Computed values

orthorhombic BiMoS$_3$ (#28) by r²SCAN+rVV10 -> ρ 6.19 g/cc, formation energy with respect to competing phases 79 meV per atom, atomization energy per atom 4.22 eV/atom, DOS(E$_F$) 0.20 per eV per atom
monoclinic In$_2$W$_2$O$_5$ (#14) by r²SCAN+rVV10 -> ρ 8.53 g/cc, formation energy with respect to competing phases 36 meV per atom, atomization energy per atom 5.79 eV/atom, DOS(E$_F$) 0.20 per eV per atom
rhombohedral Co$_2$Sc$_2$Se$_5$ (#166) by r²SCAN+rVV10 -> theoretical energy gap 0.00 eV
trigonal Ag$_2$TiNbS$_4$ (#143) by r²SCAN+rVV10 -> formation energy with respect to competing phases 14 meV per atom, DOS(E$_F$) 0.22 per eV per atom
tetragonal V$_4$BeC$_4$(130) slab (#87) by DFT-PBEsol -> E$_{vac}$ − E$_F$ 4.34 eV
tetragonal Ti$_2$Po (#129) by DFT-r2SCAN -> enthalpy of formation -0.20 eV/atom
orthorhombic Eu$_2$Si (#62) by DFT-r2SCAN -> enthalpy of formation -0.54 eV/atom
Y2Fe3CoSi4 (P-4m2) by DFT-r2SCAN (remark: the magnetic order is undecided) -> net magnetic moment μ 0.46 μ_B/atom
NdCuO3 (Imma) by r²SCAN+U -> volume per atom 11.2 Å3/atom
orthorhombic NbSeF$_2$ (#65) by r²SCAN+rVV10 -> enthalpy of formation -2.41 eV/atom
tetragonal Ni$_2$PdCu$_2$ (#139) by DFT-r2SCAN (remark: the magnetic order is undecided) -> net magnetic moment μ 0.00 μ_B/atom
Ba2GaSe3 (P21/m) by DFT-r2SCAN -> volume per atom 36.0 Å3/atom